orthorhombic Pmc2₁ MgZnO₂ with Ce at 2.6×10²¹ cm⁻³ on 12.5% of Zn sites, neutral dopants arranged periodically in an ordered alloy, fixed undoped r2SCAN cell, without spin-orbit interaction by LAK on r2SCAN geometries (remark: not checked against measurements) -> mean energy of the second-lowest majority-spin Ce f level in the conduction band (above the valence band edge) 4.49 eV, bottom of the second-lowest majority-spin Ce f level in the conduction band (above the valence band edge) 4.07 eV, top of the second-lowest majority-spin Ce f level in the conduction band (above the valence band edge) 4.67 eV, filling of the second-lowest majority-spin Ce f level in the conduction band 27 %, share on Ce of the second-lowest majority-spin Ce f level in the conduction band 65 %